Calculated properties

Within HSE06 on r²SCAN geometries, an In atom (neighbours O at 2.05, 2.13 and 2.16 Å; nearest metal Zn at 3.02 Å; 2.11 Å from the defect) with the most spin in its sphere at an O vacancy (charge +1; the missing O was bonded to 2 In and 1 Zn; nearest metals In at 2.1 Å, Zn at 2.4 Å, Zn at 2.8 Å, Zn at 3.7 Å and Ga at 4.0 Å) in amorphous InGaZnO4 of low density (4.75 g/cm³) (remark: a learned potential made the glass; this form is never the stable one in HSE06) is found to have a net s spin on the atom (in its PAW sphere) of 0.251 electrons, a net p spin on the atom (in its PAW sphere) of 0.095 electrons and a net d spin on the atom (in its PAW sphere) of -0.001 electrons.